Relaxed structures from a DFT study of the gas-phase protolysis Al(CH3)2Cl + PH3 → Al(CH3)(PH2)Cl + CH4

They can include metastable forms and fragments. Learned potentials proposed many of the starting structures.

A free molecule (1 Al, 1 C, 1 Cl, 5 H and 1 P atoms, singlet), relaxed in ωB97X-D3(BJ):
9
pbc="F F F"
Al -0.296 -0.549 0.098
C 0.927 0.037 -1.283
H 1.564 0.876 -0.96
H 1.584 -0.793 -1.595
H 0.372 0.355 -2.182
Cl -1.558 -2.182 -0.315
P -0.432 0.309 2.229
H -0.31 1.651 1.779
H -1.851 0.297 2.229

The reactants' complex (1 Al, 2 C, 1 Cl, 9 H and 1 P atoms, singlet), relaxed in ωB97X-D3(BJ):
14
pbc="F F F"
Al -0.145 -0.464 -0.485
C 1.74 -0.386 -0.991
H 2.37 -1.034 -0.36
H 1.875 -0.729 -2.032
H 2.145 0.639 -0.938
C -1.487 0.788 -1.155
H -1.715 0.578 -2.215
H -1.144 1.836 -1.104
H -2.44 0.716 -0.605
Cl -0.884 -2.439 -0.022
P -0.073 0.073 1.98
H 0.35 1.3 2.533
H 0.712 -0.809 2.746
H -1.304 -0.07 2.647
